Computed values

Compound  Symmetry  System  Method  Result
Sr₆ZrO₈  Fm3̄m  ε_[111] = +4.5%, uniaxial  MACE-MPA-0 (machine-learned potential)  energy relative to the unstrained cell 14.12 meV/atom; uniaxial stress, positive in tension 5.668 GPa
CdInAsS  R3m  +0.75% uniaxial strain along [0001]  PBEsol  energy relative to the unstrained cell 0.222 meV/atom; uniaxial stress, positive in tension 0.586 GPa
nine-layer rhombohedral barium ruthenate  -  ε_[112̄0] = -2.4%, uniaxial  r²SCAN  energy relative to the unstrained cell 3.907 meV/atom; uniaxial stress, positive in tension -3.794 GPa
Mg2Si  Fm-3m  +2% biaxial strain in the (111) plane, other dimensions held  TM  energy relative to the unstrained cell 7.543 meV/atom; mean in-plane stress, positive in tension 2.804 GPa
Ba₂CdB₂O₆  C2/m  ε_[010] = +1%, uniaxial  r2SCAN+rVV10  energy relative to the unstrained cell 0.699 meV/atom; uniaxial stress, positive in tension 1.672 GPa
wurtzite cadmium selenide  -  +2% (101̄0) biaxial strain  PBEsol  energy relative to the unstrained cell 4.659 meV/atom; mean in-plane stress, positive in tension 1.390 GPa
W₃MoS₃Se₅  P3m1  +1% (0001) biaxial strain  r2SCAN+D3(BJ)  energy relative to the unstrained cell 3.134 meV/atom; mean in-plane stress, positive in tension 2.534 GPa
antifluorite distrontium silicide  -  -1.6% (001) biaxial strain  PBEsol  energy relative to the unstrained cell 5.010 meV/atom; mean in-plane stress, positive in tension -1.253 GPa